Calculations on GaBNAs in Pmc21 with LDA yield a DOS within ~0.2 eV of EF of 0.058 states/eV per atom.